Computed values

Within DFT-r2SCAN, ScTi2Al4 intermetallic (I4/mmm, #139) is found to have a lattice constant a of 6.731 Å and a lattice constant c of 5.389 Å.
The (11-20) surface of zirconium cobalt phosphide (ZrCo2P2) (P-3m1, #164) (3.6 Å thin film) was studied in MS-PBEl, where its density of states within about 0.2 eV of the Fermi level equals 1.097 states/eV per atom.
Within DFT-PBEsol, V8Au2AlSiB4 (Imm2, #44) is found to have a volume of 12.2 Å³/atom.
The (001) surface of YCu4 (I4/mmm) (6.7 Å film) was studied in DFT-PBEsol, where its density of states within about 0.2 eV of the Fermi level equals 0.428 states/eV per atom.